Calculated properties

| formula | space group | functional | result |
|---|---|---|---|
| monoclinic Ca3CuNi2O16P4 | #15 | r²SCAN+U | electric field gradient V_zz at Cu -9.98 ×10²¹ V/m²; EFG asymmetry (Cu) 0.21; unsigned quadrupole coupling constant (QCC) of Cu 53.1 MHz; highest-frequency Cu NQR line 26.8 MHz; electric field gradient V_zz at Ni 7.15 ×10²¹ V/m²; EFG asymmetry (Ni) 0.29 |
| PdPt3 | Pm-3m | r²SCAN | heat of formation -0.03 eV/atom |
| tetragonal IrPdTi4 | #123 | r²SCAN | bare Drude plasma energy 3.80 eV; lowest unscreened intraband plasma energy over electric-field directions 2.72 eV; energy of the lowest plasmon mode 11.40 eV; absorptance averaged over the solar spectrum in the opaque limit 40 %; fraction of daylight transmitted by a 10-nm-thick film 15 %; hyperbolic bandwidth 0.00 eV |
| monoclinic Ge2MgMnO6 | #14 | r²SCAN+U | number of electrons in occupied 2p states per O atom 5.1; occupied O 2p band center relative to the valence band maximum -4.15 eV |
| rhombohedral KP2Sn2 | #166 | r²SCAN+rVV10 | reflectance dip wavelength 420 nm; dip reflectance 34 % |
| orthorhombic F8FeNa5 | #65 | HSE06 | max. abs. magnetic moment per Fe atom (within atomic spheres) 4.11 μB |
| tetragonal AuBa2Pd4Sb3 | #115 | r²SCAN | Fermi-level density of states g(E_F) in the presence of SOC 0.46 per eV per atom |
| HfFe3Si2 | C2/m | r²SCAN | number of electrons in occupied 5d states per Hf atom 3.2; hafnium 5d band centre (filled states only, Fermi level at zero) -2.84 eV; number of electrons in occupied 3d states per Fe atom 6.8; iron 3d band centre (filled states only, Fermi level at zero) -2.72 eV; number of electrons in occupied 3p states per Si atom 3.1; silicon 3p band centre (filled states only, Fermi level at zero) -4.08 eV |
| MnCuAu2 | P4/mmm | r²SCAN | electric field gradient V_zz at Mn 0.24 ×10²¹ V/m²; EFG asymmetry (Mn) 0.00; unsigned quadrupole coupling constant (QCC) of Mn 1.89 MHz; highest-frequency Mn NQR line 0.566 MHz; electric field gradient V_zz at Cu 0.88 ×10²¹ V/m²; EFG asymmetry (Cu) 0.00 |
| hexagonal AlMg5 | #189 | r²SCAN | first-neighbor distance r(Mg–Mg) 3.04 Å; minimum magnesium–aluminum bond distance d_min 3.07 Å |
| monoclinic AlLaNi3Zn | #10 | r²SCAN | product of resistivity and electron mean free path along the least favourable axis 12.3 ×10⁻¹⁶ Ω m² |
| monoclinic Cs2Te3Th | #12 | r²SCAN+rVV10 | electron effective mass m* along a direction tilted 4° from the reciprocal axis a* 1.0 m_0; electron effective mass along b 1.2 m_0; conduction-band effective mass at 4° from the c axis 1.5 m_0 |